{"compound": "diamond-cubic Ge", "space_group": "Fd-3m, cubic", "system": "Ca_{Ge}, q = -2, off-site relaxation to a geometry resembling Ca_i + neighboring vacancy", "method": "DFT (r2SCAN)", "calcium–germanium separation (3 closest Ge atoms neighbouring Ca or its initial position) [Å]": 2.85, "longitudinal force constant between Ca and each of the 3 nearest Ge atoms neighboring it or its starting site [eV/Å²]": 4.1, "d(Ca–Ge) for the 4th closest Ge atom among the neighbours of Ca and of its initial site [Å]": 2.91, "longitudinal spring constant between calcium and its 4th nearest germanium atom among the neighbors of its relaxed and initial positions [eV/Å²]": 3.7}